Simulation summary

Task: estimate the DFT (PBEsol) result for LaLuAl₂O₆ in I-42m (+3% biaxial strain in the (001) plane).
Answer: me* 0.78 m₀

Task: estimate the DFT-LDA result for TiMoRu₂ in P4/mmm (+3% uniaxial strain along [001]).
Answer: theoretical bandgap 0.00 eV

Q: What does DFT-LDA give for a freestanding sheet of GeSb₂S₂Te₂ (+0.8% biaxial strain in its plane) (remark: doubtful)?
A: The me* is 0.12 m₀.

Q: What does DFT (PBEsol) give for SnSi₃O₈ in P2/m (+1.5% uniaxial strain along [001])?
A: The min. optical phonon freq. at Γ (imag. as negative) is 172.3 cm-1, the ε∞ (isotropic average) is 3.798 and the mean long-wavelength refractive index is 1.949.